First-principles data

We ran rev-vdW-DF2 on Mo₂SeTe₃ (Pm) (ε_biax = +1% in the (001) plane) and found that its density of states within about 0.4 eV of the Fermi level is 0.376 states/eV per atom, its energy relative to the unstrained cell is 2.196 meV/atom and its mean in-plane stress, positive in tension is 1.474 GPa.
When TiSO₅ (Pnma) (+2% [010] uniaxial strain, lateral dimensions fixed) is calculated with DFT (PBEsol), the energy relative to the unstrained cell is 2.169 meV/atom and the uniaxial stress, positive in tension is 3.014 GPa.
We ran SevenNet-0 (machine-learned potential) on Mg₃CdO₄ (Pm3̄m) and found that its volume is 11.0 Å³ per atom.
We ran GW (G0W0 from PBE) on HfNiSi (F-43m) (at 16 GPa) and found that its calculated smallest direct gap is 1.816 eV.
We ran DFT-LDA on gamma-Nb₄N₃ (I4/mmm) (ε_biax = -1.6% in the (001) plane) and found that its strain normal to the (001) plane is 0.703 %.
We ran PBEsol+D3(BJ) on selenium (C2/m) (4.5 GPa) (remark: doubtful) and found that its density of states within about 0.2 eV of the Fermi level is 0.124 states/eV per atom.
We ran DFT (PBE) on PdAu₂In₃ (R3m) ((0001) plane strained biaxially by +1.5%, remaining dimensions unchanged) (remark: doubtful) and found that its energy relative to the unstrained cell is 4.777 meV/atom.
We ran MEAM (force field) on PtCu (P4/mmm) (at 6 GPa) and found that its lowest optical phonon at the zone centre (negative if imaginary) is 164.1 cm⁻¹.
We ran DFT-LDA on InBAl2N4 (P-42m) and found that its volume is 10.0 Å³ per atom.
When GaB2N2P (Cm) (at 5 GPa) is calculated with HSE06@PBE, the calculated smallest direct gap is 2.119 eV.
We ran DFT (PBEsol) on barium stannate (Imma) (Imma symmetry before relaxation) and found that its energy of formation is -2.30 eV per atom.
We ran GW (G0W0 from PBEsol) on Ti₂N₂ClBr (Pmm2) and found that its calculated smallest direct gap is 1.599 eV.